KTlPb2Cl6 in R3, +3% biaxial strain in the (10-10) plane, other dimensions held by r2SCAN => E_strain 7.549 meV atom⁻¹, average in-plane stress (σ_xx + σ_yy)/2 (tensile > 0) 1.085 GPa
Rb2OsO2F4 in C2/m by LDA => formation energy -2.41 eV atom⁻¹
C38-type MnAlGe, -2% biaxial strain in the (110) plane by MACE-MPA-0 (machine-learned potential) => E_strain 9.201 meV atom⁻¹, average in-plane stress (σ_xx + σ_yy)/2 (tensile > 0) -5.150 GPa
LaPt2Zn3 in P6/mmm by PET-MAD-S 1.6 (machine-learned potential) => G_VRH 49.61 GPa, polycrystalline Young's modulus (Hill) 130.5 GPa, elastic tensor component C11 167.7 GPa, elastic tensor component C12 81.52 GPa, elastic tensor component C13 89.52 GPa, elastic tensor component C33 209.3 GPa
B19 TiNi in Pmma by HSE06 => near-Fermi-level density of states (DOS, window half-width ≈ 0.4 eV) 0.505 states/eV per atom
Ti4CN3 in Pmmm by optB88-vdW => formation energy -1.75 eV atom⁻¹
Zn2ZrO4 in Pbam by SevenNet-l3i5 (machine-learned potential) (remark: without LO-TO splitting) => maximum zone-center phonon frequency (no LO-TO splitting) 642 cm-1
In2S3 in Pbcn by GW (G0W0 from r2SCAN) => computed E_g^dir 1.450 eV; vs experiment: In2S3 (β, tetragonal, spinel type, I41/amd): smallest direct gap = 2.03 eV
K2ZrO3 in Cmmm by HSE06 => computed E_g^dir 3.982 eV
Nb3V2Cr in Cmmm, +1.2% biaxial strain in the (001) plane by rMS-RPBEl (remark: doubtful: it relaxed to a cell whose proportions differ from the given one's by over 8%) => near-Fermi-level density of states (DOS, window half-width ≈ 0.2 eV) 1.531 states/eV per atom, E_strain 3.313 meV atom⁻¹, average in-plane stress (σ_xx + σ_yy)/2 (tensile > 0) 2.976 GPa
ordered WGe0.25Si1.75 in Pmm2 by SCAN => near-Fermi-level density of states (DOS, window half-width ≈ 0.4 eV) 0.108 states/eV per atom
SeO2 in P212121 by TASK => computed E_g^dir 4.178 eV
BaScGa in P4/nmm by PBEsol => cell volume per atom 29.4 Å³ per atom
CdO in P63mc by PBEsol => minimum optical phonon frequency ω_min at the Γ point (imaginary modes negative) 16.15 cm-1
HfSi in Cmcm by HSE06 => formation energy -0.87 eV atom⁻¹; vs experiment: HfSi (Pnma): formation enthalpy = -34 kcal/mol, or -0.737 eV/atom (298 K, listed as formation energy)
Sr2V2O7 in C2/m by vdW-DF2 => orientationally averaged effective hole mass (harmonic average) 3.050 mₑ
TiCoSb in P4/nmm by LDA (remark: doubtful: it includes the strain energy of another functional's geometry) => formation energy -0.46 eV atom⁻¹
VTaCSe2 in P3m1, +1.5% biaxial strain in the (11-20) plane by HSE06+D3(BJ) (remark: without LO-TO splitting) => maximum zone-center phonon frequency (no LO-TO splitting) 627 cm-1
Al2NP in Pmn21, +1.5% biaxial strain in the (001) plane by PET-OMAD-S (machine-learned potential) => cell volume per atom 14.9 Å³ per atom
Au7Sn in Fm-3m by r2SCAN => cell volume per atom 18.2 Å³ per atom
InGa5Bi6 in P3m1, -3% biaxial strain in the (0001) plane, other dimensions held by r2SCAN (remark: doubtful: differences from other cells or methods may come from unequal k-meshes, smearings or other settings) => minimum optical phonon frequency ω_min at the Γ point (imaginary modes negative) 18.74 cm-1
LaMgNi2Ga2 in P-3m1 by PBEsol+DMFT => largest lasting magnetic moment of any d shell in the paramagnetic regime 0.051 μB, instantaneous d-shell moment (maximum over sites) 0.967 μB, quasiparticle mass enhancement 1.147
KNaZr2O6 in Cm by HSE06 => Γ-point frequency of the computational cell's topmost phonon branch 1008 cm-1
Ba4GeP in P4/mmm by PBEsol => near-Fermi-level density of states (DOS, window half-width ≈ 0.2 eV) 0.742 states/eV per atom, G_VRH 9.92 GPa, polycrystalline Young's modulus (Hill) 26.54 GPa, elastic tensor component C11 41.09 GPa, elastic tensor component C12 26.96 GPa, elastic tensor component C13 13.50 GPa